{"compound": "amorphous InGaZnO₄", "system": "O atom (bonded to 2 In, 1 Ga and 1 Zn; 3.04 Å from the defect) at an O vacancy holding two H (charge 0; as two H on metals; the missing O was bonded to 2 Ga and 1 Zn; nearest metals Ga at 1.7 Å, Ga at 1.9 Å, Zn at 2.0 Å, Zn at 3.8 Å and In at 3.9 Å)", "method": "DFT (r2SCAN)", "remark": "not checked against measurements; a learned potential made the glass; with the core hole its sign may differ", "initial-state oxygen 1s core-electron binding energy minus its mean value in the film without defects [eV]": 0.35, "initial-state O 1s core-level binding energy shift relative to the same atom in the defect-free structure [eV]": 0.11}